Simulation summary

CH2CH2I adsorbed on Ir(111) precovered with 1.9 (EtCp) per nm², 1.61 nm² cell; rev-vdW-DF2; minimum adsorbate–surface C–Ir distance 2.13 angstrom; minimum adsorbate–surface I–Ir distance 2.67 angstrom; longest carbon-hydrogen bond length in the adsorbate 1.11 angstrom; C–C bond length in the adsorbate 1.50 angstrom; d(C–I) in the adsorbate 2.23 angstrom